[r2SCAN+rVV10] Rb3SbAt (space group C2/m): mean Bader charge (Rb) = 0.74 e, mean Bader charge (Sb) = -1.39 e, mean Bader charge (At) = -0.84 e